{"compound": "Bi2Se2SnTe2", "space_group": "R3m, rhombohedral", "method": "rev-vdW-DF2", "lattice constant a [Å]": 4.311, "lattice constant c [Å]": 40.63, "density [g/cm³]": 7.234, "mean distance to the nearest neighbour [Å]": 2.983, "mean spacing of the layers [Å]": 13.54}
{"compound": "Sr2TiFeO6", "space_group": "P4/mmm", "system": "Pt substituting for Ti, 1 in 4", "method": "GGA-PBEsol", "lattice constant a [Å]": 3.850, "lattice constant c [Å]": 7.673, "mean distance from the doped site to its 6 nearest neighbours [Å]": 1.977, "change in volume per atom [%]": 0.546}
{"compound": "Cd4Hg2SSe5", "space_group": "P3m1", "system": "neutral Cd vacancy (site 4 of 4), 36-atom cell, from the pure elements", "method": "LDA", "remark": "doubtful: it includes the strain energy of another functional's geometry", "defect formation energy [eV]": 3.55}
{"compound": "Al2InSb3", "space_group": "P1, triclinic", "system": "neutral indium vacancy (site 2 of 2), 24-atom cell, from the pure elements", "method": "SCAN", "remark": "doubtful: it includes the strain energy of another functional's geometry", "defect formation energy [eV]": 2.79}
{"compound": "SiSn", "space_group": "Cm", "method": "AM05", "density of states within about 0.4 eV of the Fermi level [states/eV per atom]": 0.134}
{"compound": "RhWO2S2", "space_group": "Cmmm", "system": "(010) surface, 4.0 Å film", "method": "GGA-PBEsol", "density of states within about 0.2 eV of the Fermi level [states/eV per atom]": 1.475}
{"compound": "Al2CoNi", "space_group": "P4/mmm, tetragonal", "system": "(110) surface, 6.0 Å film", "method": "GGA-PBE", "density of states within about 0.2 eV of the Fermi level [states/eV per atom]": 0.657}
{"compound": "Pb4SeTe5Zn2", "space_group": "Pm, monoclinic", "system": "phosphorus substitutional on tellurium (site 4 of 5), 10% P", "method": "LDA", "remark": "doubtful", "net spin moment of the cell [μB]": 0.000, "largest spin moment on one atom [μB]": 0.000}
{"compound": "PbS", "system": "sheet", "method": "HSE", "ionization potential [eV]": 4.68}
{"compound": "WMoSSe3", "space_group": "P3m1", "system": "neutral Se vacancy (site 2 of 3), 24-atom cell", "method": "HSE", "calculated widest gap near the Fermi level [eV]": 1.058, "calculated gap between filled and empty levels [eV]": 1.058}
{"compound": "AlAs10GaIn8", "space_group": "Pm, monoclinic", "method": "r2SCAN+rVV10", "remark": "doubtful: the gap is so narrow that the bands may be inverted", "hole mass (harmonic mean over directions) [m_e]": 0.056}
{"compound": "BaSrSi4", "space_group": "C2221", "system": "(110) surface, 13.3 Å film", "method": "GGA-PBE", "work function [eV]": 3.42}
{"compound": "B1 InN", "system": "(001) surface, 7.0 Å film", "method": "WC", "density of states within about 0.2 eV of the Fermi level [states/eV per atom]": 0.128}
{"compound": "Ba2ZrTiO6", "space_group": "Fm-3m", "method": "rigid-ion Morse (force field)", "elastic Debye temperature [K]": 527.1}
{"compound": "alpha-GeTe", "system": "antimony substitutional on tellurium, 1 in 16", "method": "GGA-PBEsol", "lattice constant a [Å]": 4.137, "lattice constant c [Å]": 10.41, "mean distance from the doped site to its 6 nearest neighbours [Å]": 2.885, "change in volume per atom [%]": -1.277}
{"compound": "RhAl3", "space_group": "Pm-3m", "system": "(111) surface, 4.4 Å film", "method": "GGA-PBEsol", "density of states within about 0.2 eV of the Fermi level [states/eV per atom]": 0.362}
{"compound": "1T-HfSe2", "system": "freestanding sheet, 3 layers", "method": "PBE+D3(BJ)", "cleavage energy [J/m²]": 0.46}
{"compound": "CoC2N2S2", "space_group": "C2/m", "system": "sheet, 1 layer", "method": "rev-vdW-DF2", "work function [eV]": 4.83}
{"compound": "Al2GaN3", "space_group": "P3m1, trigonal", "method": "GGA-PBEsol", "lattice constant a [Å]": 3.125, "lattice constant c [Å]": 7.655}
{"compound": "GeHf3Rh3Si2", "space_group": "P-6, hexagonal", "method": "LDA", "density of states within about 0.4 eV of the Fermi level [states/eV per atom]": 0.582}
{"compound": "In2N5Sc2Y", "space_group": "C2/m, monoclinic", "method": "GGA-PBEsol", "hole mass (harmonic mean over directions) [m_e]": 0.657, "shear modulus (Hill average) [GPa]": 109.0, "Young's modulus (Hill average) [GPa]": 273.5, "Poisson's ratio (Hill average)": 0.254, "longitudinal speed of sound in a polycrystal [km/s]": 7.168}
{"compound": "orthorhombic GaLiS2", "method": "r²SCAN", "remark": "doubtful: it includes the strain energy of another functional's geometry", "energy of formation [eV per atom]": -1.21}
{"compound": "Ta2Nb3CN4", "space_group": "P3m1", "system": "O substituting for C, 1 in 4", "method": "GGA-PBE", "remark": "doubtful", "density of states within about 0.4 eV of the Fermi level [states/eV per atom]": 0.209}
{"compound": "A15 IrNb3", "system": "neutral iridium vacancy, 32-atom cell", "method": "r²SCAN", "density of states within about 0.4 eV of the Fermi level [states/eV per atom]": 0.773}